DFT results

compound; case; functional; remark; ΔE_sub [eV]
gasparite-(La) (AsLaO4); Si substituting for As, 1 out of 4; r2SCAN meta-GGA; doubtful: two programs disagree under PBEsol; -2.24